{"compound": "Cu2Mg8NiPd5", "space_group": "P2/m", "method": "HSE06", "remark": "doubtful: it includes the strain energy of another functional's geometry", "energy of mixing from Mg4Pd3Cu and Mg4Ni3Cu in the R-3m structure [meV/atom]": 3.952}
{"compound": "Mg4Ni2PdCu", "space_group": "C2/m", "method": "EAM (force field)", "remark": "doubtful: this method may have relaxed the cell to another structure than the given one", "energy of mixing from Mg4Pd3Cu and Mg4Ni3Cu in the R-3m structure [meV/atom]": 0.333}